Simulation summary

NiSi$_{5}$P$_{4}$ (space group I$\bar{4}$, no. 82) by DFT-HSE06 => calculated band gap 0.8 eV
CaB$_{2}$C$_{6}$ (space group Amm2, no. 38) by DFT-r2SCAN => calculated band gap 0.7 eV
ordered Mg$_{0.5}$Zn$_{0.5}$Te (space group P$\bar{4}$m2, no. 115) by an optimally tuned hybrid with spin-orbit coupling => calculated band gap 2.9 eV
β-GaS (space group P63/mmc) by GW (G0W0@r²SCAN) => calculated band gap 2.8 eV; vs observed: band gap = 2.5 eV